Computed values

KAcS2 in R-3m, #166 / the Bethe-Salpeter equation (on r²SCAN's bands) / Bethe-Salpeter binding energy Eb of the first singlet exciton: 0.532 eV / splitting between the lowest singlet and the lowest bright exciton: 72 meV / energy spacing from the lowest singlet exciton (S1) to the first nondark one: 72 meV / total oscillator strength density of the lowest-lying bright exciton: 3.91 per nm³ / lowest bright exciton oscillator strength for optimally polarised light: 5.9 per nm³ / exciton singlet–triplet splitting: 135.7 meV
Pt4Sn3As2Se3 in R3, #146 / r2SCAN / volume per atom: 20.3 Å³/atom
Cu9Ga13S24 in P-4 / r2SCAN / effective mass of electrons: 0.49 m_e
ThTe2I2 in P-1, #2 / vdW-DF3-opt2 / formation energy per atom: -0.98 eV/atom
CaLaH5 in R3m, #160 / r2SCAN / magnetic moment per atom: 0.00 μB per atom
Zn4Sb2S7 in Imm2, #44 / r²SCAN+rVV10 / formation energy per atom: -0.65 eV/atom
AgSbI4 in Cmcm, #63 / r²SCAN+rVV10 / volume per atom: 37.6 Å³/atom
BaC8 in P6/mmm / r2SCAN / formation energy per atom: -0.11 eV/atom